First-principles data

a photodiode's simulation (drift-diffusion, with HSE06's gap and carriers and r2SCAN+rVV10's spectrum) gives BiInSe3 (space group R3m) a photodetector bandwidth of 12.58 GHz, a product of 3 dB bandwidth and QE of 12.02 GHz, a photodiode saturation current density of 7663.4 A/cm² and a QE at 850 nm of 96 %. a photodiode's simulation (drift-diffusion, with HSE06's gap and AMSET on r2SCAN's bands) predicts that HgZnAsCl (space group Pna2_1) (wavelength: 355, thickness: 2000, diameter: 80, bias: 5, gap: HSE06, bands: semilocal) has a photodetector bandwidth of 3.29 GHz, a QE at 355 nm of 100 %, a product of 3 dB bandwidth and QE of 3.29 GHz and a photodiode saturation current density of 228.8 A/cm². a photodiode's simulation (drift-diffusion, with HSE06's gap and carriers and r2SCAN's spectrum) gives FeGeSi (space group Cmce) (wavelength: 940, thickness: 600, diameter: 5, bias: 1.2, gap: HSE06, bands: hse06) a photodetector bandwidth of 3.15 GHz, a QE at 940 nm of 0.00 %, a product of 3 dB bandwidth and QE of 0.00 GHz and a photodiode saturation current density of 2919.1 A/cm². a photodiode's simulation (drift-diffusion, with HSE06's gap and AMSET on r2SCAN's bands) gives ordered InSe0.25S0.75 (space group P6_3/mmc) (wavelength: 405, thickness: 500, diameter: 20, bias: 1.2, gap: HSE06, bands: semilocal) a photodetector bandwidth of 42.77 GHz, a QE at 405 nm of 96 %, a product of 3 dB bandwidth and QE of 40.92 GHz and a photodiode saturation current density of 6173.1 A/cm². a photodiode's simulation (drift-diffusion, with HSE06's gap and carriers and r2SCAN's spectrum) predicts that FeGeSi30 (space group P1) has a photodetector bandwidth of 43.71 GHz, a product of 3 dB bandwidth and QE of 0.99 GHz, a photodiode saturation current density of 17734.1 A/cm² and a QE at 940 nm of 2 %. a photodiode's simulation (drift-diffusion from r2SCAN and HSE06, with an input set by hand) predicts that iridium diphosphide (space group Fdd2) (wavelength: 630, thickness: 600, diameter: 10, bias: 0.5, gap: HSE06, bands: semilocal, shift: -0.037) (remark: with an input set by hand) has a photodetector bandwidth of 19.76 GHz, a QE at 630 nm of 71 %, a product of 3 dB bandwidth and QE of 14.05 GHz and a photodiode saturation current density of 4878.5 A/cm². a photodiode's simulation (drift-diffusion from r2SCAN+rVV10 and HSE06, with an input set by hand) predicts that PbSn3O8 (space group P2) (wavelength: 355, thickness: 2000, diameter: 50, bias: 3, gap: HSE06, bands: semilocal, hole mobility: 12.7) (remark: with an input set by hand) has a photodetector bandwidth of 11.02 GHz, a QE at 355 nm of 100 %, a product of 3 dB bandwidth and QE of 11.02 GHz and a photodiode saturation current density of 718.5 A/cm². a photodiode's simulation (drift-diffusion, with HSE06's gap and AMSET on r2SCAN's bands) predicts that inverse spinel magnesium indium oxide (space group Imma) has a photodetector bandwidth of 19.46 GHz, a product of 3 dB bandwidth and QE of 19.46 GHz, a photodiode saturation current density of 1878.8 A/cm² and a QE at 266 nm of 100 %. a photodiode's simulation (drift-diffusion, with HSE06's gap and AMSET on r2SCAN's bands) gives cubic barium zirconate (space group Pm-3m) (wavelength: 243, thickness: 2000, diameter: 80, bias: 5, gap: HSE06, bands: semilocal) a photodetector bandwidth of 1.91 GHz, a QE at 243 nm of 100 %, a product of 3 dB bandwidth and QE of 1.91 GHz and a photodiode saturation current density of 1131.5 A/cm². a photodiode's simulation (drift-diffusion, with HSE06's gap and carriers and r2SCAN's spectrum) gives ordered Ge0.75Si0.25 (space group P3m1) (wavelength: 940, thickness: 600, diameter: 5, bias: 1.2, gap: HSE06, bands: hse06) a photodetector bandwidth of 158.86 GHz, a QE at 940 nm of 26 %, a product of 3 dB bandwidth and QE of 41.52 GHz and a photodiode saturation current density of 62744.2 A/cm². a photodiode's simulation (drift-diffusion, with HSE06's gap and AMSET on r2SCAN's bands) predicts that ordered Mg0.5Zn0.5Te (space group I-42d) (wavelength: 355, thickness: 2000, diameter: 80, bias: 5, gap: HSE06, bands: semilocal) has a photodetector bandwidth of 10.79 GHz, a QE at 355 nm of 100 %, a product of 3 dB bandwidth and QE of 10.79 GHz and a photodiode saturation current density of 652.8 A/cm². a photodiode's simulation (drift-diffusion, with HSE06's gap and carriers and r2SCAN+rVV10's spectrum) predicts that CdGa2GeAs4 (space group Pmn2_1) (wavelength: 850, thickness: 800, diameter: 10, bias: 2.8, gap: HSE06, bands: hse06) has a photodetector bandwidth of 83.28 GHz, a QE at 850 nm of 91 %, a product of 3 dB bandwidth and QE of 75.73 GHz and a photodiode saturation current density of 30093.7 A/cm². a photodiode's simulation (drift-diffusion, with HSE06's gap and carriers and r2SCAN+rVV10's spectrum) predicts that Bi2SnS4 (space group R-3m) (wavelength: 940, thickness: 800, diameter: 10, bias: 2.8, gap: HSE06, bands: hse06) has a photodetector bandwidth of 15.77 GHz, a QE at 940 nm of 100 %, a product of 3 dB bandwidth and QE of 15.71 GHz and a photodiode saturation current density of 15299.6 A/cm². a photodiode's simulation (drift-diffusion from r2SCAN and HSE06, with an input set by hand) gives HgGe2O5 (space group Pbam) (wavelength: 355, thickness: 2000, diameter: 80, bias: 5, gap: HSE06, bands: semilocal, hole mobility: 12.3) (remark: with an input set by hand) a photodetector bandwidth of 6.17 GHz, a QE at 355 nm of 100 %, a product of 3 dB bandwidth and QE of 6.15 GHz and a photodiode saturation current density of 736.4 A/cm². a photodiode's simulation (drift-diffusion from r2SCAN+rVV10 and HSE06, with an input set by hand) gives BaZn2Se3 (space group Pmn21) (wavelength: 355, thickness: 2000, diameter: 80, bias: 5, gap: HSE06, bands: semilocal, shift: 0.9) (remark: with an input set by hand) a photodetector bandwidth of 4.21 GHz, a QE at 355 nm of 100 %, a product of 3 dB bandwidth and QE of 4.19 GHz and a photodiode saturation current density of 477.6 A/cm². a photodiode's simulation (drift-diffusion, with HSE06's gap and AMSET on r2SCAN's bands) gives Ga6GeAs4Se5 (space group C2) (wavelength: 580, thickness: 500, diameter: 5, bias: 0, gap: HSE06, bands: semilocal) a photodetector bandwidth of 42.17 GHz, a QE at 580 nm of 99 %, a product of 3 dB bandwidth and QE of 41.61 GHz and a photodiode saturation current density of 6590.5 A/cm².